Simulation summary

substitutional Ti_Al at the coincidence boundary between NiAl (110) and N-terminated wz-AlN (000$\bar{1}$), 1 solute per 0.93 nm², 8:11 surface unit cell match, twist angle 12.4°, AlN strain 3.7% and -2.7% by DFT-r2SCAN (remark: not checked against measurements; an idealized interface, with no sites tried inside the AlN; the conductor would break within itself first) → free-surface segregation energy (substitutional, bulk NiAl reference, solute on the NiAl fracture face, negative = binding) -0.30 eV